Computed values

At the DFT (LDA) level, KLiTaNbO₆ (R3, No. 146) shows a mass density of 5.821 g/cm³, a mean NN distance of 1.996 angstrom, a unit-cell edge length a of 5.460 angstrom, a lattice parameter c of 13.78 angstrom and a mean K-site bond distance (CN = 6) of 2.646 angstrom.

At the DFT-PBEsol level, NaScO₂ (I4₁/amd, No. 141) shows a mass density of 3.690 g/cm³, a mean NN distance of 2.115 angstrom, a unit-cell edge length a of 4.387 angstrom, a lattice parameter c of 9.348 angstrom and a mean Na-site bond distance (CN = 4) of 2.208 angstrom.

At the DFT-PBE level, Ni₂CuAl (P3m1, No. 156) shows a mass density of 7.364 g/cm³, a mean NN distance of 2.452 angstrom, a unit-cell edge length a of 4.045 angstrom and a lattice parameter c of 9.925 angstrom.

According to DFT-PBE, AgI (F-43m) has a mass density of 5.365 g/cm³, a mean NN distance of 2.868 angstrom, a unit-cell edge length a of 6.624 angstrom and a mean I-site bond distance (CN = 4) of 2.868 angstrom. Measurements on it find a density of 5.683 g/cm³ (miersite (α), 303 K) and a = 6.47 Å (cF8).

At the PBE+D3(BJ) level, AlB3As2P2 (Pmm2) shows a mass density of 3.144 g/cm³, a mean NN distance of 1.956 angstrom, a unit-cell edge length a of 3.404 angstrom, a b of 6.865 angstrom, a lattice parameter c of 6.130 angstrom and an average distance from the As site to the atoms in its nearest-neighbour shell of 2.001 angstrom.

According to rev-vdW-DF2, ScBN₂ (Cm, No. 8) (external pressure of 12 GPa) has a mass density of 3.817 g/cm³, a mean NN distance of 1.672 angstrom and an average distance from the Sc site to the atoms in its nearest-neighbour shell of 2.158 angstrom.

At the DFT-PBEsol level, RbNaMgF₄ (P4/mmm, No. 123) shows a mass density of 2.938 g/cm³, a mean NN distance of 2.182 angstrom, a unit-cell edge length a of 4.144 angstrom, a lattice parameter c of 6.872 angstrom and a mean Na-site bond distance (CN = 4) of 2.072 angstrom.

At the DFT-PBEsol level, SbBPAs (R3m, No. 160) shows a mass density of 4.866 g/cm³, a mean NN distance of 2.137 angstrom, a unit-cell edge length a of 3.517 angstrom, a lattice parameter c of 22.80 angstrom and a mean Sb-site bond distance (CN = 4) of 2.779 angstrom.

According to DFT-PBEsol, γ-nickel (-1.5% axial strain in the [110] direction) has a mass density of 9.440 g/cm³, a mean NN distance of 2.413 angstrom, a shortest Ni nearest-neighbour distance of 2.413 angstrom, a distance from Ni to its farthest first-shell neighbor of 2.451 angstrom and an average strain perpendicular to the loading direction of 0.420 %. When unstrained Ni (cubic, Fm-3m) is measured, the density is 8.9 g/cm³ (293 K).

At the DFT-PBEsol level, In2Ga2Sb3As (Pmm2) shows a mass density of 5.611 g/cm³, a mean NN distance of 2.623 angstrom, a unit-cell edge length a of 4.376 angstrom, a b of 8.788 angstrom, a lattice parameter c of 6.227 angstrom and a mean Sb-site bond distance (CN = 4) of 2.726 angstrom.

According to rev-vdW-DF2, PbBeSSe (P6̄m2, No. 187) has a mass density of 5.519 g/cm³, a mean NN distance of 2.349 angstrom, a unit-cell edge length a of 3.742 angstrom, a lattice parameter c of 16.24 angstrom and a mean Be-site bond distance (CN = 4) of 2.233 angstrom.

At the DFT-r2SCAN level, zinc-blende indium antimonide (biaxially strained by +1.5% in the (001) plane) shows a mass density of 5.495 g/cm³, a mean NN distance of 2.853 angstrom, a shortest Sb nearest-neighbour distance of 2.853 angstrom, a distance from Sb to its farthest first-shell neighbor of 2.853 angstrom and a strain component in the direction normal to (001) of -1.614 %. Measurements on unstrained InSb (cubic, F-43m) find a density of 5.78 g/cm³.